First-principles data

Compound, Case, Method, Remark, 31 component of the piezoelectric strain tensor d [pm/V], 32 component of the piezoelectric strain tensor d [pm/V], 15 component of the piezoelectric strain tensor d [pm/V], 24 component of the piezoelectric strain tensor d [pm/V]
polar orthorhombic (Pca21) Hf0.25Zr0.75O2 with Sc on 12.5% of the cation sites and compensating vacancies on 3.12% of the O sites, "stress-free, one quasi-random Zr21Hf7Sc4O62 cell, single domain, axis 1 the long one and 3 along the polarization as counted from fluorite", r2SCAN+rVV10, not checked against measurements, 10.0, -8.2, 2.6, 15.1
"ZrO₂:(Si,Ti) in the polar Pca2₁ phase, on 3.12% and 3.12% of cation sites respectively", "stress-free, one Zr₃₀SiTiO₆₄ SQS, monodomain, 1 = long axis, 3 = polarization direction with fluorite as the nonpolar reference", PBEsol, not checked against measurements; the polar phase is strongly distorted, -0.8, -5.1, -3.4, 17.8